First-principles data

Within DFT-HSE06, a Pd atom occupying a Si lattice site in tetragonal ordered Ge0.25Si0.75 (P-4m2) (an ordered alloy, on the 1c site with 4 Si neighbours at a mean 2.36 Å) (remark: this method missed its lab check) is found to have a highest stable charge state of 1 e and a lowest stable charge state of -1 e.

Within DFT-HSE06, a Cu atom occupying a Ga lattice site in monoclinic Ga2O3 (on the Ga site with 6 O neighbours at a mean 2.00 Å, net spin 2 μB at charge 0 and 1 μB at charge -1) is found to have a trap level E_t − E_v (0/-) of 2.07 eV and a trap depth E_c − E_t (0/-) of 2.14 eV.

polar orthorhombic (Pca21) HfO2 ((101) film at +1% biaxial strain, uniform polarization reversal with oxygen crossing the cation planes, through Pbcm) was studied in DFT (LDA) (remark: the same calculation in r2SCAN+rVV10 missed its lab check; real films switch at far lower fields), where its intrinsic E_c from the steepest slope of the path (forward) equals 19.6 MV/cm and its intrinsic coercive field for backward switching, from the steepest slope of the energy path equals 19.6 MV/cm.

the unimolecular decomposition of the free TeOBr2 cation to Br + TeOBr⁺ was studied in ωB97M-V//ωB97X-D3(BJ) (remark: not checked against measurements), where its 0 K dissociation energy equals 1.12 eV.